Computed values

cluster of 5 Co atoms on Ru(0001), most stable structure located, not reacted with the substrate by r²SCAN+rVV10 (remark: this method missed its lab check; the program warned about an electronic state) → adatom detachment energy (one atom, final state an isolated adatom) 0.66 eV
Fe4 cluster adsorbed on the bare TiN(111) surface with Ti termination, most stable structure located, not reacted with the substrate by r²SCAN+rVV10 (remark: this method missed its lab check; the program warned about an electronic state; the slab's magnetism may be an artefact; its magnetic state differs between methods) → adatom detachment energy (one atom, final state an isolated adatom) 0.44 eV
3-atom zinc nucleus on the clean α-Al2O3(0001) surface, most stable structure located, not reacted with the substrate by GGA-PBEsol (remark: the same calculation in r2SCAN+rVV10 missed its lab check; may include a change of the surface itself; the flat form isn't level) → adatom detachment energy (one atom, final state an isolated adatom) 0.53 eV
6-atom W nucleus on a substrate-free MoS2 monolayer with one S vacancy for every 16 top S sites, most stable structure located, not reacted with the substrate by GGA-PBEsol (remark: the same calculation in r2SCAN+rVV10 missed its lab check; each separated part has a vacancy of its own; rests on an intact structure that is metastable against reacting with the surface) → adatom detachment energy (one atom, final state an isolated adatom) 1.14 eV, ΔE of fission into supported clusters of size 4 and 2 2.33 eV, ΔE of fission into supported clusters of size 3 and 3 2.85 eV
Sn6/H-Si(111), with one H on every top Si atom, most stable structure located, not reacted with the substrate by r²SCAN+rVV10 (remark: this method missed its lab check; rests on an intact structure that is metastable against reacting with the surface) → adatom detachment energy (one atom, final state an isolated adatom) 2.82 eV, ΔE of fission into supported clusters of size 4 and 2 3.71 eV, ΔE of fission into supported clusters of size 3 and 3 4.08 eV
cluster of 3 Ta atoms on Ti(0001), most stable structure located, not reacted with the substrate by GGA-PBEsol (remark: the same calculation in r2SCAN+rVV10 missed its lab check; includes a change of the slab's own moment; the program warned about an electronic state; the slab's magnetism may be an artefact) → adatom detachment energy (one atom, final state an isolated adatom) 1.95 eV
cluster of 4 Mg atoms on W(110), most stable structure located, not reacted with the substrate by RPBE (remark: the same calculation in r2SCAN+rVV10 missed its lab check; the program warned about an electronic state) → adatom detachment energy (one atom, final state an isolated adatom) 0.11 eV
a 6-atom Rh cluster on Cu(111), lowest form found, unreacted with the surface by RPBE (remark: the same calculation in r2SCAN+rVV10 missed its lab check; the program warned about an electronic state) → adatom detachment energy (one atom, final state an isolated adatom) 1.58 eV
cluster of 5 Al atoms on Pt(111), most stable structure located, not reacted with the substrate by GGA-PBEsol (remark: the same calculation in r2SCAN+rVV10 missed its lab check; a larger cell may hold a lower, longer shape; rests on an intact structure that is metastable against reacting with the surface) → adatom detachment energy (one atom, final state an isolated adatom) -0.20 eV
ruthenium cluster (4 atoms) on SiO2 (α-cristobalite, (101) surface, 4.9 NH2 per nm²), most stable structure located, not reacted with the substrate by r²SCAN+rVV10 (remark: this method missed its lab check; may include a change of the surface itself; an atom lies within the surface; includes the cost of raising sunken adatoms to the surface; rests on an intact structure that is metastable against reacting with the surface; the surface is metastable, as it has a lower form; the flat form isn't level) → adatom detachment energy (one atom, final state an isolated adatom) 2.36 eV
6-atom rhodium cluster supported on monolayer SnS2 in the 1T phase, most stable structure located, not reacted with the substrate by r²SCAN+rVV10 (remark: this method missed its lab check; a much lower form may have been missed; a larger cell may hold a lower, longer shape; rests on an intact structure that is metastable against reacting with the surface) → adatom detachment energy (one atom, final state an isolated adatom) -0.17 eV
Ta_3 cluster on monolayer WS2, most stable structure located, not reacted with the substrate by GGA-PBEsol (remark: the same calculation in r2SCAN+rVV10 missed its lab check; a much lower form may have been missed; rests on an intact structure that is metastable against reacting with the surface) → adatom detachment energy (one atom, final state an isolated adatom) 5.18 eV
a 6-atom Ni cluster on monolayer WSe2, lowest form found, unreacted with the surface by GGA-PBEsol (remark: the same calculation in r2SCAN+rVV10 missed its lab check; rests on an intact structure that is metastable against reacting with the surface) → adatom detachment energy (one atom, final state an isolated adatom) 0.42 eV, ΔE of fission into supported clusters of size 4 and 2 0.65 eV, ΔE of fission into supported clusters of size 3 and 3 0.46 eV
a 6-atom Ru cluster on Ag(111), lowest form found, unreacted with the surface by RPBE (remark: the same calculation in r2SCAN+rVV10 missed its lab check; the program warned about an electronic state) → adatom detachment energy (one atom, final state an isolated adatom) 3.16 eV
a 6-atom Al cluster on Ir(111), lowest form found, unreacted with the surface by r²SCAN+rVV10 (remark: this method missed its lab check; a larger cell may hold a lower, longer shape) → adatom detachment energy (one atom, final state an isolated adatom) 0.53 eV
Rh_4 cluster on monolayer MoTe2, most stable structure located, not reacted with the substrate by r²SCAN+rVV10 (remark: this method missed its lab check; rests on an intact structure that is metastable against reacting with the surface) → adatom detachment energy (one atom, final state an isolated adatom) 1.39 eV